| Formula | Case | Functional | Remark | Result |
|---|---|---|---|---|
| α-quartz SiO2(0001) with 9.7 geminal silanols per nm² | C atom (in C3H9Si; bonded to 3 H and Si; one of 3 alike) of the adsorbed product of the step O-H* + SiMe3(NMe2) → O-SiMe3* + HNMe2, coverage 0.70 per nm² | HSE06 ΔSCF on r2SCAN+rVV10 geometries | not checked against measurements; the product may have lower forms | XPS chemical shift of C 1s with respect to C bonded to 3 H and one Si in gaseous (dimethylamino)trimethylsilane -0.03 eV |
| dissociation of adsorbed CH₃CH₂CH₃ into CH₃CH₂CH₂* and H* on Si-terminated Mo₅Si₃(110) | - | RPBE//rev-vdW-DF2 | the reactant is unbound in this method, so this means little | activation barrier relative to the adsorbed reactant 1.40 eV |